DFT results

We ran DFT (LDA) on Sr4IrAg3 in R-3m and found that its energy of formation is -0.15 eV/atom.